Calculated properties

Within r²SCAN, intermetallic Ca₂PtZn₃Ga₄ in P-4m2, no. 115 is found to have an interband ε2 (3 eV) of 10 and an interband ε2 (5 eV) of 6.1.

intermetallic Sr₂Au₅Al in I4mm, no. 107 was studied in r²SCAN, where its interband ε2 (3 eV) equals 4.6 and its interband ε2 (5 eV) equals 3.6.

Within r²SCAN, intermetallic Sc₅PdCu₄ in P4/mmm, no. 123 is found to have an interband ε2 (3 eV) of 7.1 and an interband ε2 (5 eV) of 9.2.

Within r²SCAN, barium rhodium silicide (Ba₂Rh₂Si) in C2/c, no. 15 is found to have an interband ε2 (0.5 eV) of 36, an interband ε2 (0.75 eV) of 23, an interband ε2 (1 eV) of 26, an interband ε2 (1.25 eV) of 21, an interband ε2 (1.5 eV) of 17 and an interband ε2 (2 eV) of 15.